Computed values

Compound & System & Method & Remark & Solute segregation energy (zero at the corresponding site 5.4 Å deep, negative where this site is more stable) [eV] \\
\hline
single Ta-for-Si substitution 0.4 Å under the terminating Sc plane of ScSi(010) & setting with b > a > c & rev-vdW-DF2 & this method missed its lab check on pure metals; reference state: run without spin, though it may be magnetic & -0.25 \\